Simulation summary

At the hybrid DFT (HSE06) level, La4NiPt3Si4 [C2] (at 1.5 GPa) shows a near-Fermi-level density of states (DOS, window half-width ≈ 0.4 eV) of 0.506 states/eV per atom.
At the HISS level, intermetallic Nb2PtCu [No. 12] shows a near-Fermi-level density of states (DOS, window half-width ≈ 0.4 eV) of 0.512 states/eV per atom.
According to hybrid DFT (HSE06), CoGe [Pnma] has a near-Fermi-level density of states (DOS, window half-width ≈ 0.4 eV) of 0.342 states/eV per atom and a maximum phonon frequency at Γ (simulation cell) of 317.1 1/cm.
According to hybrid DFT (HSE06), the calcium indium silicide CaIn2Si2 [No. 12] has a near-Fermi-level density of states (DOS, window half-width ≈ 0.4 eV) of 0.093 states/eV per atom.